Be2PdBr6 (Pmna, #53) by optB86b-vdW → E_f -0.8 eV/atom
LaCuSiTe4 (P32) by r2SCAN+rVV10 → density ρ 5.80 g/cm3, energy relative to the most stable decomposition products 73 meV atom⁻¹, cohesive energy (E_coh) 4.00 eV/atom
CdMn2UO6 (R3) by r2SCAN+U+rVV10 → G 39 GPa, Young's modulus 106 GPa
ZnPt3O4(011) slab (Cmmm, #65) by r²SCAN → E_surf 1.5 J m⁻²
KGe2N3 (Cmc21, #36) by HSE → computed minimum direct band gap 3.25 eV, computed E_gap with SO coupling 3.25 eV
AcRhS3 (Pnma) by G0W0 with spin-orbit coupling → computed VBM–CBM gap 1.6 eV
Ruddlesden-Popper SrLa2Al2O7 by HSE → E_f -3.3 eV/atom
AuZn (P31m, #157) by r²SCAN → E_f -0.2 eV/atom; vs experimental value: AuZn (Pm-3m): formation enthalpy -46.1 kJ/mol (298 K)